Simulation summary

Q: What does HSE06 give for La$_{2}$Zn$_{2}$GeSn in P-6m2, #187?
A: The E$_{form}$ is -0.7 eV atom⁻¹.